First-principles data

formula  space group  case  method  result
titanium rhodium antimonide Ti5RhSb2  No. 140  -  r2SCAN  mass per unit volume 6.80 g/cm^3; decomposition energy ΔEd (compound minus competing phases) 49 meV atom⁻¹; cohesive energy 4.82 eV atom⁻¹; total DOS at the Fermi energy 1.03 per eV per atom
AgVTeO6  No. 163  -  r²SCAN+U  formation energy from the elements -1.40 eV atom⁻¹
Co-Sn compound CoSn  No. 198  -  r2SCAN  rigidity modulus 55 GPa; modulus of elasticity 144 GPa
Ba2CoGe2O7  No. 15  -  r²SCAN+U  bulk elastic modulus 73 GPa
Sc2SnO2  I4/mmm  -  r2SCAN  total magnetic moment per atom 0.00 μ_B/atom
Li2SrSiSe4  I-42m  (101) surface  r2SCAN  surface energy 0.51 J/m²
CoTeO3  No. 61  (001) slab  r2SCAN  surface energy 0.45 J/m²
CdZnSeS  R3m  -  derived from AFQMC on cohesion (with the RPA's size correction)  correlation part of the cohesive energy 1.12 eV atom⁻¹
copper aluminum tin selenide CuAlSnSe4  No. 82  -  the RPA on formation and cohesion (on r²SCAN's orbitals)  E_coh (RPA) 3.42 eV atom⁻¹
calcium lead tin telluride Ca2PbSnTe4  No. 166  -  HSE06  formation energy from the elements -1.07 eV atom⁻¹
BeAl2SiN4  No. 31  -  r2SCAN  mass per unit volume 3.25 g/cm^3; cohesive energy 5.84 eV atom⁻¹
barium cobalt oxide Ba2CoO4  No. 62  -  r²SCAN+U  formation energy from the elements -2.26 eV atom⁻¹
Fe-Rh-Al compound FeRh4Al5  No. 123  element: Fe  r2SCAN  range of ⁵⁷Fe Mössbauer isomer shifts across sites 0.00 mm/s; ⁵⁷Fe Mössbauer quadrupole splitting ΔEQ 0.33 mm/s
2H-BaNiO3  No. 194  -  r²SCAN+U  mass per unit volume 6.13 g/cm^3; decomposition energy ΔEd (compound minus competing phases) -69 meV atom⁻¹
Cl  No. 64  -  HSE06  calculated smallest direct gap 3.69 eV
titanium selenide Ti3Se  No. 63  -  r2SCAN  rigidity modulus 68 GPa; modulus of elasticity 176 GPa